DFT results

| crystal | symmetry | case | theory | remark | result |
|---|---|---|---|---|---|
| intermetallic BaPt2Al2(100) | #139 | 8.5 Å film | r2SCAN+D3(BJ)+SOC | doubtful | density of states within about 0.2 eV of the Fermi level 0.465 states/eV per atom |
| intermetallic Ti3AuAl2(010) | #65 | 11.7 Å film | HSE | - | density of states within about 0.2 eV of the Fermi level 0.789 states/eV per atom |
| CmAs(001) | #225 | 5.8 Å film | HSE | - | density of states within about 0.2 eV of the Fermi level 0.069 states/eV per atom; spin polarisation near the Fermi level 72.58 %; largest spin moment on one atom 6.810 μB |
| chromium diphosphide | - | (100) film, about 7 Å thick, with W for the outermost Cr | WC | - | density of states within about 0.2 eV of the Fermi level 0.535 states/eV per atom |
| C40 tantalum digermanide(11-20) | - | 4.1 Å film | DFT-LDA | doubtful | density of states within about 0.2 eV of the Fermi level 0.545 states/eV per atom |
| intermetallic ZrTiPd2(110) | #123 | 10.8 Å film | r2SCAN-L | - | density of states within about 0.2 eV of the Fermi level 1.051 states/eV per atom |
| MgScS2 (magnesium scandium sulfide) | #166 | - | HSEsol | - | density of states within about 0.2 eV of the Fermi level 0.336 states/eV per atom; mean Fermi velocity 5.769 10⁵ m/s |
| intermetallic Y4ZnAl3(110) | #123 | 7.5 Å film | DFT-LDA | doubtful | density of states within about 0.2 eV of the Fermi level 1.037 states/eV per atom |
| RhPdZnGa | - | (110) film, about 8 Å thick, with Al for the outermost Ga | r²SCAN | doubtful | density of states within about 0.2 eV of the Fermi level 0.358 states/eV per atom |
| intermetallic WPd2Ag(110) | #123 | 7.9 Å film | GGA-PBEsol | - | density of states within about 0.2 eV of the Fermi level 0.588 states/eV per atom |
| intermetallic MgPtIn | - | (110) film, about 11 Å thick, with Cd for the outermost In | GGA-PBEsol | - | density of states within about 0.2 eV of the Fermi level 0.449 states/eV per atom |
| Co5InAl4 | P4/mmm | (110) surface, 8.0 Å film | GGA-PBEsol | - | density of states within about 0.2 eV of the Fermi level 0.873 states/eV per atom |
| intermetallic MgSc3Ni2(110) | #123 | 4.4 Å film | HSE | - | density of states within about 0.2 eV of the Fermi level 0.620 states/eV per atom |
| intermetallic MgAu8Al2(001) | #12 | 12.4 Å film | GGA-PBEsol | - | density of states within about 0.2 eV of the Fermi level 0.271 states/eV per atom |
| body-centered cubic tantalum(001) | - | 14.8 Å film | SCAN+rVV10 | - | density of states within about 0.2 eV of the Fermi level 0.981 states/eV per atom |
| Sc4CNO2 | I4/mmm | (100) surface, 11.2 Å film | DFT-LDA | - | density of states within about 0.2 eV of the Fermi level 0.166 states/eV per atom |